Computed values

Crystal & Space group & Theory & Remark & Formation enthalpy [eV atom⁻¹] \\
\hline
ordered SnSe$_{1.5}$S$_{0.5}$ & C2, #5 & r2SCAN+rVV10 & doubtful: it relaxed to a cell whose proportions differ from the given one's by over 8% & -0.40 \\
Ti$_{3}$NbNi$_{2}$ & P4/mmm, #123 & DFT-PBEsol & - & -0.23 \\